PBEsol predicts that TaWCN (Pmn2_1, No. 31) has a ΔHf of -0.54 eV atom⁻¹. PBEsol predicts that TiAlGe (P-62m, No. 189) has a ΔHf of -0.37 eV atom⁻¹. SevenNet-0+D3(BJ) (machine-learned potential) gives GaTaO4 (gallium tantalate) (C2/m, No. 12) a ΔHf of -2.49 eV atom⁻¹. MS-PBEl gives ZrAlB4 (Pmmm, No. 47) (superlattice with 1/1 periodicity) a ΔHf of -0.46 eV atom⁻¹. LDA gives Ga2AlBSb4 (P3m1, No. 156) (remark: doubtful: it includes the strain energy of another functional's geometry) a ΔHf of 0.13 eV atom⁻¹. r²SCAN predicts that Ta2Ti3C2N3 (P-6m2, No. 187) has a ΔHf of -1.03 eV atom⁻¹. LDA gives Li2TlAsBr6 (R-3, No. 148) a ΔHf of -1.21 eV atom⁻¹. rVV10 predicts that MoWSe3Te (P3m1, No. 156) has a ΔHf of -0.40 eV atom⁻¹. PBEsol predicts that BaCa2Ag (P4/mmm, No. 123) has a ΔHf of -0.12 eV atom⁻¹. mBEEF predicts that Zr2Si2TeSe (P4mm, No. 99) (remark: doubtful: it relaxed to a cell whose proportions differ from the given one's by over 8%) has a ΔHf of -0.95 eV atom⁻¹. LDA gives IrRuO4 (P-42_1m, No. 113) (superlattice with 2/2 periodicity) a ΔHf of -1.40 eV atom⁻¹. PBEsol+D3(BJ) gives Cs2ZnGeCl6 (Fm-3m, No. 225) a ΔHf of -1.59 eV atom⁻¹. SevenNet-0 (machine-learned potential) gives Ga3AlP2Sb2 (R3m) a ΔHf of -0.24 eV atom⁻¹. LDA gives ZrVMo (Imma, No. 74) (remark: doubtful: it includes the strain energy of another functional's geometry) a ΔHf of -0.09 eV atom⁻¹. r²SCAN predicts that Na4BaSr3As4 (P-43m, No. 215) has a ΔHf of -1.04 eV atom⁻¹. LDA gives In4NP3 (P3m1, No. 156) a ΔHf of -0.08 eV atom⁻¹. r2SCAN+D4 predicts that CsMg2Zn2As3 (Pmmm) (remark: doubtful: it includes the strain energy of another functional's geometry) has a ΔHf of -0.63 eV atom⁻¹. PET-MAD-S 1.6 (machine-learned potential) gives Ca2TeF2 (I4/mmm, No. 139) a ΔHf of -3.32 eV atom⁻¹. SevenNet-l3i5 (machine-learned potential) gives NiPd5 (P-62m, No. 189) a ΔHf of 0.05 eV atom⁻¹. rev-vdW-DF2 gives Ra2SrHf2O7 (I4/mmm, No. 139) (remark: doubtful: it includes the strain energy of another functional's geometry) a ΔHf of -3.43 eV atom⁻¹. LAK predicts that RbIrSe2 (R3m, No. 160) (remark: doubtful: it includes the strain energy of another functional's geometry) has a ΔHf of -0.74 eV atom⁻¹. LDA predicts that CsK2OCl (P4/mbm) (remark: doubtful: it includes the strain energy of another functional's geometry) has a ΔHf of -1.58 eV atom⁻¹. LDA predicts that Zn3InO4 (I-42m) has a ΔHf of -1.51 eV atom⁻¹. BEEF-vdW predicts that Pb4CdTe3Se2 (C2/m, No. 12) has a ΔHf of -0.45 eV atom⁻¹. r²SCAN gives BaPd2P4 (I4/mmm, No. 139) a ΔHf of -0.76 eV atom⁻¹. LDA predicts that K2Al2Se3S (P1) (remark: doubtful: it includes the strain energy of another functional's geometry) has a ΔHf of -1.13 eV atom⁻¹. r²SCAN gives BeZn2O3 (Imm2, No. 44) a ΔHf of -2.05 eV atom⁻¹. HSE06 gives SrGeO3 (Pm-3m) a ΔHf of -2.26 eV atom⁻¹. PET-OMAD-S (machine-learned potential) predicts that Cd3Ag3Al2 (P-62m, No. 189) has a ΔHf of 0.05 eV atom⁻¹. r2SCAN+rVV10 gives HfSi2O6 (Cm) (remark: doubtful: it includes the strain energy of another functional's geometry) a ΔHf of -3.07 eV atom⁻¹. r²SCAN gives Ti6NbMoC4 (R3m) a ΔHf of -0.67 eV atom⁻¹. AM05 predicts that YPd4CuGa2 (P4/mmm, No. 123) (remark: doubtful: it includes the strain energy of another functional's geometry) has a ΔHf of -0.60 eV atom⁻¹.